Computed values

* 4H-CSi in #186, substitutional manganese on the silicon site (Mn_Si), 4H, site Si_k, q = +1, 2S = 2, n_def = 1 × 10²⁰ cm⁻³, no phonon-carrier scattering, directional avg.: HSE06 (partly with r²SCAN force constants) + T-matrix and Boltzmann transport (remark: the same calculation in r2SCAN missed its lab check on dopants that give free carriers; the defect's scattering is probably a little low; leaves out scattering by the defect's spin or reorientation; from a small supercell, whose images affect the defect strongly) lattice thermal conductivity at 300 K (with only the defect's force-constant change) 328 W/(m K)
* rhombohedral GaInO₄Zn in #160, substitutional aluminum on the gallium site (Al_Ga), ordered approximant, 1×10²⁶ neutral defects/m³: r²SCAN + T-matrix and Boltzmann transport (remark: this method missed its lab check; the real, disordered material conducts heat much less well) lattice thermal conductivity at 300 K (perpendicular to c) 26.3 W/(m K), lattice thermal conductivity at 300 K (along c) 19.4 W/(m K)